Simulation summary

crystal & system & theory & remark & E_form per adsorbate (mean, 9.4 nm⁻², reference states CH4(g), H2(g)) [eV] \\
\hline
CHC(ads) on Co(0001) & A = 0.85 nm² & rev-vdW-DF2 & not checked against measurements; the surface itself rearranges & 3.28 \\